DFT results

GeI$_{3}$La$_{3}$ (I4$_{1}$32)
functional: r²SCAN+rVV10
energy of formation: -1.51 eV/atom

rorisite (CaClF)
functional: DFT-r2SCAN
energy of formation: -3.52 eV/atom

NiIrSi (F-43m)
functional: DFT-r2SCAN
energy of formation: -0.58 eV/atom

B$_{2}$BaSe$_{6}$ (Cmce)
functional: HSE06+D3
energy of formation: -0.70 eV/atom

Ba$_{2}$C$_{6}$MgN$_{6}$O$_{6}$ (R$\bar{3}$)
functional: DFT-r2SCAN
energy of formation: -1.32 eV/atom

Ag$_{3}$BiTe$_{4}$ (I$\bar{4}$2m)
functional: r²SCAN+rVV10
energy of formation: 0.01 eV/atom

P$_{2}$Se$_{6}$Sn (R3)
functional: r²SCAN+rVV10
energy of formation: -0.23 eV/atom

CaH$_{6}$IrNa (F$\bar{4}$3m)
functional: DFT-r2SCAN
energy of formation: -0.65 eV/atom